NaMg2InS4 (space group Cmmm) by DFT (r2SCAN) -> enthalpy of formation -1.4 eV atom⁻¹